Calculated properties

## orthorhombic SiSe2(010)/tetragonal CuInSe2(110) interface
r²SCAN+rVV10 with HSE06 band edges results
valence band discontinuity ΔEv (positive if higher in SiSe2): -0.867 eV
conduction band discontinuity ΔEc (positive if higher in SiSe2): 1.05 eV

## trigonal La2O3(01-11)/chalcopyrite AgGaTe2(110) interface
r²SCAN+rVV10 with HSE06 band edges results
valence band discontinuity ΔEv (positive if higher in La2O3): -2.41 eV
conduction band discontinuity ΔEc (positive if higher in La2O3): 1.81 eV

## P3121 GaPO4(10-10) on I4122 CdAs2(110)
r²SCAN+rVV10 with HSE06 band edges results
valence band discontinuity ΔEv (positive if higher in GaPO4): -4.63 eV
conduction band discontinuity ΔEc (positive if higher in GaPO4): 1.17 eV

## rhombohedral RbLaSe2(0001)/chalcopyrite-type CuPN2(100) interface
r²SCAN+rVV10 with HSE06 band edges results
valence band discontinuity ΔEv (positive if higher in RbLaSe2): 0.938 eV
conduction band discontinuity ΔEc (positive if higher in RbLaSe2): 0.520 eV

## cubic CaF2(110)/orthorhombic BaTiO3(010) interface
r²SCAN+rVV10 with HSE06 band edges results
valence band discontinuity ΔEv (positive if higher in CaF2): -2.81 eV
conduction band discontinuity ΔEc (positive if higher in CaF2): 3.17 eV

## F-43m ZnSe(111)B on I222 Ag2BaSnSe4(010), fit 2
r²SCAN+rVV10 with HSE06 band edges results
valence band discontinuity ΔEv (positive if higher in ZnSe): -0.376 eV
conduction band discontinuity ΔEc (positive if higher in ZnSe): 1.09 eV

## tetragonal AlGaAs2(100) [zincblende (110)]/trigonal CaMg2As2(10-11) interface
r²SCAN+rVV10 with HSE06 band edges results
valence band discontinuity ΔEv (positive if higher in AlGaAs2): -0.254 eV
conduction band discontinuity ΔEc (positive if higher in AlGaAs2): -0.346 eV

## α-GaGeTe(0001)/trigonal Tm2O2S(0001) interface
r²SCAN+rVV10 with HSE06 band edges results
remark: 4f levels left out
valence band discontinuity ΔEv (positive if higher in GaGeTe): 1.08 eV
conduction band discontinuity ΔEc (positive if higher in GaGeTe): -2.25 eV

## trigonal Ho2O2Se(0001)/tetragonal CuGaS2(101) interface
r²SCAN+rVV10 with HSE06 band edges results
remark: 4f levels left out
valence band discontinuity ΔEv (positive if higher in Ho2O2Se): 0.192 eV
conduction band discontinuity ΔEc (positive if higher in Ho2O2Se): 0.971 eV

## tetragonal ScVO4(101)/cubic SrTiO3(110) interface
r²SCAN+rVV10 with HSE06 band edges results
valence band discontinuity ΔEv (positive if higher in ScVO4): -0.134 eV
conduction band discontinuity ΔEc (positive if higher in ScVO4): 0.670 eV

## tetragonal HgI2(001)/scheelite-type HfGeO4(001) interface
r²SCAN+rVV10 with HSE06 band edges results
valence band discontinuity ΔEv (positive if higher in HgI2): 2.65 eV
conduction band discontinuity ΔEc (positive if higher in HgI2): -1.82 eV

## rhombohedral MgAl2Se4(0001)/cubic GaAs(111)A interface, lattice match 2
r²SCAN+rVV10 with HSE06 band edges results
valence band discontinuity ΔEv (positive if higher in MgAl2Se4): -1.51 eV
conduction band discontinuity ΔEc (positive if higher in MgAl2Se4): -0.855 eV

## rock-salt MgO(100)/cubic PbS(100) interface, lattice match 2
r²SCAN+rVV10 with HSE06 band edges results
valence band discontinuity ΔEv (positive if higher in MgO): -2.23 eV
conduction band discontinuity ΔEc (positive if higher in MgO): 4.02 eV

## orthorhombic MoO3(100)/orthorhombic SrH2(100) interface
r²SCAN+rVV10 with HSE06 band edges results
valence band discontinuity ΔEv (positive if higher in MoO3): -0.174 eV
conduction band discontinuity ΔEc (positive if higher in MoO3): -1.18 eV

## trigonal Nd2O2Se(0001)/wurtz-stannite Cu2HgSiSe4(010) interface
r²SCAN+rVV10 with HSE06 band edges results
remark: 4f levels left out
valence band discontinuity ΔEv (positive if higher in Nd2O2Se): -0.148 eV
conduction band discontinuity ΔEc (positive if higher in Nd2O2Se): 1.79 eV

## tetragonal Ga2AsP(100) [zincblende (110)]/orthorhombic BaTiO3(100) interface, lattice match 4
r²SCAN+rVV10 with HSE06 band edges results
valence band discontinuity ΔEv (positive if higher in Ga2AsP): 3.16 eV
conduction band discontinuity ΔEc (positive if higher in Ga2AsP): 1.40 eV

## tetragonal SrMoO4(101)/cubic SrF2(111) interface
r²SCAN+rVV10 with HSE06 band edges results
valence band discontinuity ΔEv (positive if higher in SrMoO4): 2.47 eV
conduction band discontinuity ΔEc (positive if higher in SrMoO4): -1.42 eV

## cubic InP(110)/cubic Y3Al5O12(110) interface
r²SCAN+rVV10 with HSE06 band edges results
valence band discontinuity ΔEv (positive if higher in InP): 2.63 eV
conduction band discontinuity ΔEc (positive if higher in InP): -2.23 eV

## P41212 TeO2(100) on R-3c InBO3(10-14)
r²SCAN+rVV10 with HSE06 band edges results
valence band discontinuity ΔEv (positive if higher in TeO2): 0.735 eV
conduction band discontinuity ΔEc (positive if higher in TeO2): 0.101 eV

## F-43m AlP(110) on R-3 MnTiO3(01-12)
r²SCAN+rVV10 with HSE06 band edges results
valence band discontinuity ΔEv (positive if higher in AlP): 1.10 eV
conduction band discontinuity ΔEc (positive if higher in AlP): 0.00566 eV

## tetragonal Si3Ge(110) [diamond structure (100)]/orthorhombic MoO3(100) interface
r²SCAN+rVV10 with HSE06 band edges results
valence band discontinuity ΔEv (positive if higher in Si3Ge): 2.68 eV
conduction band discontinuity ΔEc (positive if higher in Si3Ge): 0.297 eV

## cubic SrS(100)/chalcopyrite ZnSnSb2(110) interface
r²SCAN+rVV10 with HSE06 band edges results
valence band discontinuity ΔEv (positive if higher in SrS): -2.02 eV
conduction band discontinuity ΔEc (positive if higher in SrS): 1.04 eV

## cubic Ca3BiN(100)/monoclinic BiVO4(010) interface
r²SCAN+rVV10 with HSE06 band edges results
valence band discontinuity ΔEv (positive if higher in Ca3BiN): 2.95 eV
conduction band discontinuity ΔEc (positive if higher in Ca3BiN): 0.515 eV

## monoclinic TaON(11-1)/cubic CdTe(100) interface
r²SCAN+rVV10 with HSE06 band edges results
valence band discontinuity ΔEv (positive if higher in TaON): -2.35 eV
conduction band discontinuity ΔEc (positive if higher in TaON): -0.564 eV

## P-3m1 MgCl2(0001) on R-3m KTbS2(0001), fit 2
r²SCAN+rVV10 with HSE06 band edges results
remark: 4f levels left out
valence band discontinuity ΔEv (positive if higher in MgCl2): -6.29 eV
conduction band discontinuity ΔEc (positive if higher in MgCl2): -2.43 eV

## tetragonal Pb2ZrTiO6(100) [perovskite (110)]/orthorhombic BiInO3(100) interface
r²SCAN+rVV10 with HSE06 band edges results
valence band discontinuity ΔEv (positive if higher in Pb2ZrTiO6): 0.170 eV

## rhombohedral RbLaO2(0001)/cubic BAs(111)A interface, lattice match 3
r²SCAN+rVV10 with HSE06 band edges results
valence band discontinuity ΔEv (positive if higher in RbLaO2): 0.163 eV
conduction band discontinuity ΔEc (positive if higher in RbLaO2): 3.15 eV

## cubic CsF(100)/cubic Si(100) interface
r²SCAN+rVV10 with HSE06 band edges results
valence band discontinuity ΔEv (positive if higher in CsF): -4.01 eV
conduction band discontinuity ΔEc (positive if higher in CsF): 2.22 eV

## cubic Si(100)/X1-La2SiO5(10-1) interface
r²SCAN+rVV10 with HSE06 band edges results
valence band discontinuity ΔEv (positive if higher in Si): 3.45 eV
conduction band discontinuity ΔEc (positive if higher in Si): -1.68 eV

## rhombohedral NaScO2(10-14)/cubic InAs(110) interface
r²SCAN+rVV10 with HSE06 band edges results
valence band discontinuity ΔEv (positive if higher in NaScO2): -2.01 eV
conduction band discontinuity ΔEc (positive if higher in NaScO2): 3.48 eV

## pyrite-type RuSe2(100)/cubic MgAl2O4(100) interface
r²SCAN+rVV10 with HSE06 band edges results
valence band discontinuity ΔEv (positive if higher in RuSe2): 3.02 eV
conduction band discontinuity ΔEc (positive if higher in RuSe2): -3.03 eV

## tetragonal ZrO2(100)/monoclinic Mg3P2O8(011) interface
r²SCAN+rVV10 with HSE06 band edges results
valence band discontinuity ΔEv (positive if higher in ZrO2): 0.572 eV
conduction band discontinuity ΔEc (positive if higher in ZrO2): -0.980 eV